First-principles data

Calculations on the gas-phase dissociative ionization e⁻ + BH2(OSiMe3) → BH(OSiMe3) + H⁺ + 2 e⁻ with ωB97M-V//ωB97X-D3(BJ) (remark: not checked against measurements) yield a thermochemical onset at 0 K of 17.83 eV.
Calculations on the gas-phase ion-pair formation e⁻ + InCl2(StBu) → InCl(StBu)⁺ + Cl⁻ + e⁻ with r2SCAN-D4//ωB97X-D3(BJ) (remark: not checked against measurements) yield a thermochemical onset at 0 K of 7.29 eV.
With r2SCAN-D4//ωB97X-D3(BJ), we obtain for dissociative electron attachment to gas-phase HfCl$_{3}$Br yielding HfCl$_{3}$⁻ + Br (remark: not checked against measurements) a thermochemical onset at 0 K of 3.47 eV.
With PBE0-D3(BJ)//ωB97X-D3(BJ), we obtain for the gas-phase EI fragmentation pathway Si$_{2}$Cl$_{6}$ + e⁻ → Si(SiCl$_{3}$)Cl$_{2}$ + Cl⁺ + 2e⁻ (remark: not checked against measurements) a thermochemical onset at 0 K of 17.46 eV.
With ωB97M-V//ωB97X-D3(BJ), we obtain for ion-pair production in the gas phase (e + MoO$_{2}$(OH) → MoO$_{2}$⁺ + OH⁻ + e) (remark: not checked against measurements) a thermochemical onset at 0 K of 11.78 eV.
With CCSD(T)//ωB97X-D3(BJ), we obtain for dissociative electron attachment to gas-phase HfOBr yielding HfBr⁻ + O (remark: not checked against measurements) a thermochemical onset at 0 K of 6.92 eV.
With r2SCAN-D4//ωB97X-D3(BJ), we obtain for dissociative electron attachment to gas-phase GeOI$_{2}$ yielding GeI$_{2}$⁻ + O (remark: not checked against measurements) a thermochemical onset at 0 K of 1.74 eV.
Calculations on the gas-phase EI fragmentation pathway NbI$_{3}$ + e⁻ → NbI$_{2}$ + I⁺ + 2e⁻ with r2SCAN-D4//ωB97X-D3(BJ) (remark: not checked against measurements; includes a large, rough spin-orbit shift) yield a thermochemical onset at 0 K of 13.40 eV.
With B2GP-PLYP-D3(BJ)//ωB97X-D3(BJ), we obtain for the gas-phase ion-pair formation e⁻ + SiH2(SiMe3) → SiH2⁻ + SiMe3⁺ + e⁻ (remark: not checked against measurements) a thermochemical onset at 0 K of 7.73 eV.
Calculations on the gas-phase dissociative ionization e⁻ + Ru(allyl) → Ru⁺ + allyl + 2 e⁻ with CCSD(T)//ωB97X-D3(BJ) (remark: not checked against measurements; a large triples correction; an atom's spin-orbit lowering may be too small) yield a thermochemical onset at 0 K of 10.04 eV.
With ωB97M-V//ωB97X-D3(BJ), we obtain for the gas-phase dissociative ionization e⁻ + SnO(OH) → Sn(OH) + O⁺ + 2 e⁻ (remark: not checked against measurements) a thermochemical onset at 0 K of 17.33 eV.
Calculations on the capture of a free electron by vapor-phase SiF$_{2}$(OH)$_{2}$ with dissociation to SiF$_{2}$(OH)⁻ + OH with ωB97M-V//ωB97X-D3(BJ) (remark: not checked against measurements) yield a thermochemical onset at 0 K of 3.78 eV.
Calculations on the gas-phase dissociative ionization e⁻ + InH2(OSiMe3) → InH2⁺ + OSiMe3 + 2 e⁻ with B2GP-PLYP-D3(BJ)//ωB97X-D3(BJ) (remark: not checked against measurements) yield a thermochemical onset at 0 K of 10.89 eV.
With r2SCAN-D4//ωB97X-D3(BJ), we obtain for the gas-phase dissociative ionization e⁻ + Nb(SiH3)F4 → Nb(SiH3)F3 + F⁺ + 2 e⁻ (remark: not checked against measurements) a thermochemical onset at 0 K of 22.94 eV.
With ωB97M-V//ωB97X-D3(BJ), we obtain for the gas-phase dissociative ionization e⁻ + GaMe2Cl → GaMe2 + Cl⁺ + 2 e⁻ (remark: not checked against measurements) a thermochemical onset at 0 K of 17.70 eV.
With ωB97M-V//ωB97X-D3(BJ), we obtain for the gas-phase dissociative ionization e⁻ + BCl3(py) → BCl2(py) + Cl⁺ + 2 e⁻ (py: pyridine) (remark: not checked against measurements) a thermochemical onset at 0 K of 16.71 eV.
With CCSD(T)//ωB97X-D3(BJ), we obtain for the gas-phase dissociative electron attachment e⁻ + MgH(iPr) → Mg(iPr) + H⁻ (remark: not checked against measurements) a thermochemical onset at 0 K of 2.19 eV.
Calculations on the gas-phase ion-pair dissociation e⁻ + BF$_{2}$(OH$_{2}$) → BF(OH$_{2}$)⁺ + F⁻ + e⁻ with r2SCAN-D4//ωB97X-D3(BJ) (remark: not checked against measurements) yield a thermochemical onset at 0 K of 9.75 eV.
With CCSD(T)//ωB97X-D3(BJ), we obtain for O-atom loss on electron ionization of gaseous SiH$_{3}$O (products: SiH$_{3}$⁺ + O + 2 e⁻) (parent molecule: siloxy radical) (remark: not checked against measurements) a thermochemical onset at 0 K of 12.61 eV.
Calculations on the gas-phase dissociative electron attachment e⁻ + Bi(NMe2) → Bi + NMe2⁻ with r2SCAN-D4//ωB97X-D3(BJ) (remark: not checked against measurements; a ground state's spin is unsure) yield a thermochemical onset at 0 K of 1.04 eV.
With CCSD(T)//ωB97X-D3(BJ), we obtain for the gas-phase ion-pair formation e⁻ + GeCl(OMe) → Ge(OMe)⁺ + Cl⁻ + e⁻ (remark: not checked against measurements) a thermochemical onset at 0 K of 7.21 eV.
Calculations on the gas-phase dissociative ionization e⁻ + n-C5H12 → CH3CH2CHCH2CH3 + H⁺ + 2 e⁻ (parent molecule: pentane) with r2SCAN-D4//ωB97X-D3(BJ) yield a thermochemical onset at 0 K of 17.52 eV.
With CCSD(T)//ωB97X-D3(BJ), we obtain for the gas-phase dissociative electron attachment e⁻ + pyrrole → C4H4N (SMILES C1=C[N]C=C1) + H⁻ (remark: not checked against measurements) a thermochemical onset at 0 K of 3.30 eV.
Calculations on I-atom loss on electron ionization of gaseous FeI(CO)$_{2}$ (products: Fe(CO)$_{2}$⁺ + I + 2 e⁻) with CCSD(T)//ωB97X-D3(BJ) (remark: not checked against measurements) yield a thermochemical onset at 0 K of 9.45 eV.
Calculations on the gas-phase dissociative electron attachment e⁻ + RuH(PF3) → Ru(PF3) + H⁻ with ωB97M-V//ωB97X-D3(BJ) (remark: not checked against measurements) yield a thermochemical onset at 0 K of 2.05 eV.
Calculations on the gas-phase dissociative electron attachment e⁻ + GeH3(OH) → GeH3 + OH⁻ with r2SCAN-D4//ωB97X-D3(BJ) (remark: not checked against measurements) yield a thermochemical onset at 0 K of 2.45 eV.
Calculations on electron-impact dissociative attachment of MoO$_{2}$F gas forming MoO$_{2}$ and F⁻ with CCSD(T)//ωB97X-D3(BJ) (remark: not checked against measurements; some of this molecule's thresholds have a large triples correction) yield a thermochemical onset at 0 K of 2.57 eV.
Calculations on the gas-phase dissociative electron attachment e⁻ + BH2(SiMe3) → BH(SiMe3) + H⁻ with B2GP-PLYP-D3(BJ)//ωB97X-D3(BJ) (remark: not checked against measurements) yield a thermochemical onset at 0 K of 3.69 eV.
Calculations on the gas-phase ion-pair formation e⁻ + ZrCl3(SMe) → ZrCl3⁺ + SMe⁻ + e⁻ with CCSD(T)//ωB97X-D3(BJ) (remark: not checked against measurements) yield a thermochemical onset at 0 K of 9.68 eV.
With PBE0-D3(BJ)//ωB97X-D3(BJ), we obtain for the gas-phase ion-pair formation e⁻ + SiEt4 → SiEt3⁺ + C2H5⁻ + e⁻ (remark: not checked against measurements) a thermochemical onset at 0 K of 9.98 eV.
With CCSD(T)//ωB97X-D3(BJ), we obtain for the gas-phase ion-pair formation e⁻ + SH(NMe2) → SH⁻ + NMe2⁺ + e⁻ (remark: not checked against measurements; a ground state's spin is unsure; the ion is taken intact, though it has a lower isomer) a thermochemical onset at 0 K of 9.21 eV.
With ωB97M-V//ωB97X-D3(BJ), we obtain for the gas-phase dissociative electron attachment e⁻ + Co(OMe)2 → Co(OMe)⁻ + OCH3 (remark: not checked against measurements) a thermochemical onset at 0 K of 2.63 eV.